{"formula": "Co4PdAl5", "sg": "P4/mmm", "case": "(110) surface, 7.9 Å film", "xc": "HSE06 hybrid DFT", "remark": "doubtful: it includes the strain energy of another functional's geometry", "surface energy [J m⁻²]": 2.36}